Calculated properties

1. 4H-silicon carbide, rhodium-for-silicon substitution, 4H polytype, charge -2, spin 3/2, on the hexagonal site of Si, about C3v symmetry, nucleus: C with 4 Si at 1.87 to 1.91 Å, 4.79 Å from the atom with the most spin, mean of 3 alike: DD-PBE0 on HSE06 geometries isotropic ¹³C hyperfine coupling constant 3.54 MHz, ¹³C anisotropic hyperfine parameter b (A∥ = a + 2b) 0.45 MHz, ∫(ρ↑ − ρ↓) dV over the atom's Voronoi cell 0.012 electrons